[r2SCAN meta-GGA] Al₂AsBi [No. 115], on the lattice of Al2AsSb: shear modulus (Hill average) = 34.53 GPa, Young's modulus (Hill average) = 88.86 GPa, elastic constant C11 = 124.5 GPa, elastic constant C12 = 30.68 GPa, elastic constant C13 = 53.79 GPa
[PET-OMAD-S (machine-learned potential)] ZrMo₅N₆ [No. 12]: shear modulus (Hill average) = 185.0 GPa, Young's modulus (Hill average) = 465.7 GPa, Poisson's ratio (Hill average) = 0.259, longitudinal speed of sound in a polycrystal = 7.974 km/s, transverse speed of sound in a polycrystal = 4.548 km/s, elastic Debye temperature = 695.4 K
[PET-OMat-S+D3(BJ) (machine-learned potential)] AlCl₃ [No. 167]: shear modulus (Hill average) = 35.61 GPa, Young's modulus (Hill average) = 84.31 GPa, elastic constant C11 = 81.25 GPa, elastic constant C12 = 11.94 GPa, elastic constant C13 = 28.59 GPa, elastic constant C33 = 109.8 GPa
[PET-OMAD-S (machine-learned potential)] anatase (TiO₂): shear modulus (Hill average) = 54.10 GPa, Young's modulus (Hill average) = 148.3 GPa, elastic constant C11 = 359.6 GPa, elastic constant C12 = 143.7 GPa, elastic constant C13 = 148.4 GPa, elastic constant C33 = 197.3 GPa; vs measured: TiO2 (rutile, P42/mnm): shear modulus = 112.04 GPa (single crystal, 298 K, Hill average from single-crystal constants, ultrasonic pulse), Young's modulus = 283 GPa (ceramic)